DFT results

compound	space group	system	method	remark	result	experiment
splitting of the Ge-H bond of the SiGe model compound Ge(SiH3)(OH)2-H by the F⁻ anion in water	-	3 further explicit waters, etchant at 1 mol/L, associative path	ωB97M-V/SMD//B3LYP-D4	this method missed its lab check; no saddle was found, so a constrained structure stands in for it; in ωB97M-V/SMD it lies below a neighboring minimum, so is no barrier from that side	Gibbs energy of the second transition state relative to the separated reactants (Ge-H breaks, 25 °C) 127.4 kJ/mol	-
F in place of one Ta atom 3.3 Å below the Si-terminated TaSi2(10-12) surface	-	F relaxes off the site	r²SCAN+rVV10 on rescaled rev-vdW-DF2 geometries	the same calculation in rev-vdW-DF2 missed its lab check on pure metals; a host atom moved far off its site; metastable, as the impurity lies lower away from the site	substitution energy (F taken from gaseous HF minus ½ H2, Ta returned to solid Ta) 4.32 eV; segregation energy (from the like site 4.2 Å deep, negative if this site is favored) -0.20 eV	-
the (211) twin boundary in monoclinic HfO2	-	-	DFT (r2SCAN)	not checked against measurements; may depend on the cell's size	work of separation 2.12 J/m²	-
aqueous-phase Ge–Si bond scission in the SiGe cluster model Ge(SiH3)(OH)2-SiH3 by HO2⁻ without O–O cleavage in the anion	-	3 further explicit waters, etchant at 1 mol/L, associative path	ωB97M-V/SMD//B3LYP-D4	this method missed its lab check; ωB97M-V's barriers for Ge and SiGe are far above those from measured etch rates	Gibbs energy barrier at 25 °C (largest rise from the reactants or any minimum reached first) 88.5 kJ/mol; log10 of the Eyring rate per bond in s⁻¹ (25 °C, 1 mol/L of etchant) -2.7; log10 of the second-order Eyring rate constant per bond in L mol⁻¹ s⁻¹ (25 °C, dilute limit) -2.7	-
amorphous In-Zn oxide (In:Zn = 1:1)	-	In atom (neighbours O at 2.09, 2.12, 2.16, 2.22 and 2.58 Å; nearest metal Zn at 3.00 Å; 2.09 Å from the defect) with the most spin in its sphere at an O vacancy (charge +1; the missing O was bonded to 3 In and 1 Zn; nearest metals Zn at 1.8 Å, In at 2.1 Å, In at 2.1 Å, In at 2.9 Å and In at 3.1 Å)	LAK on r²SCAN geometries	a learned potential made the glass; it may ionize in a larger cell; this form is never the stable one in HSE06	net s spin on the atom (in its PAW sphere) 0.051 electrons; net p spin on the atom (in its PAW sphere) 0.043 electrons; net d spin on the atom (in its PAW sphere) 0.010 electrons	-
a-Si2N2O with NH2, OH and NH surface densities of 1.7, 3.4 and 3.4 nm⁻²	-	reaction N-H* + AsH3 → N-AsH2* + H2, 1.18 nm² cell, gas at 10 Pa	transition-state theory on optB88-vdW//r²SCAN+rVV10	r2SCAN+rVV10 missed its lab check on sticking probabilities; its edge-sharing tetrahedra may be unusually reactive; one patch of a glass that a learned potential made; the slab has a lower form; with estimated vibrations	log10 of the rate constant of the reaction from the adsorbed state in s⁻¹ (250 °C) -8.6	-
Al(CH3)3Cl* dissociation into Al(CH3)2Cl* and CH3* on Cu(111)	-	-	optB88-vdW//rev-vdW-DF2	this method puts whole depositions too far uphill	reaction energy (each species adsorbed separately) -0.24 eV	-
HZO	Pc	point defect Au_i, an ordered alloy, in the lowest form on its migration path	hybrid DFT (HSE06)	depends on the cell's size; a rival form or path lies close; not checked against measurements	lowest principal value of the elastic dipole (positive if it expands the crystal) (charge +3, Fermi level at the valence band top) 24.8 eV; middle principal value of the elastic dipole (positive if it expands the crystal) (charge +3, Fermi level at the valence band top) 26.3 eV; highest principal value of the elastic dipole (positive if it expands the crystal) (charge +3, Fermi level at the valence band top) 49.4 eV	-
half-monolayer (2×1) phase of O in triply coordinated sites on Mo(110)	-	surface O atom (bonded to 3 Mo, and to Ti of the adsorbate; 0.1 Å above the adsorbate-free surface's top heavy atom; one of 2 alike) beside the adsorbed product of the step Ti(NMe2)4 → Ti(NMe2)3* + NMe2*, coverage 0.89 per nm²	RPBE ΔSCF on r²SCAN+rVV10 geometries	its lab check passed, but had no case like this; the product may have lower forms	core-level O 1s binding energy (from the Fermi level, calibrated to one measured line) 530.70 eV	-
F⁻-assisted hydrolysis of the Si–O bond in Si(OH)3-OSiH3 (SiO2 cluster model) in aqueous solution	-	3 further explicit waters, etchant at 1 mol/L, associative path	ωB97M-V/C-PCM//B3LYP-D4	this method missed its lab check; the change with temperature is unreliable	log10 of the Eyring rate per bond in s⁻¹ (80 °C, 1 mol/L of etchant) 1.3	-
aluminum antimonide	-	point defect Zn_Al	hybrid DFT (HSE06)	spin-orbit coupling matters here, and is left out; may be too deep; not checked against measurements	transition level above valence band (0/-1) 0.19 eV; transition level below conduction band (0/-1) 1.56 eV	AlSb (F-43m): defect level above the valence band 33 meV (for Zn, acceptor, ionization energy), defect level above the valence band 33 meV, or 0.033 eV (for Zn, acceptor, ionisation energy)
ytterbium-doped wurtzite GaN (33.3% of cation sites)	-	stress-free, one quasi-random Ga32Yb16N48 cell, single domain	DFT (LDA)	not checked against measurements	piezoelectric constant e33 1.91 C/m²; piezoelectric constant e31 -0.62 C/m²; piezoelectric constant e15 -0.32 C/m²; piezoelectric constant e31,f of a clamped film -1.71 C/m²	-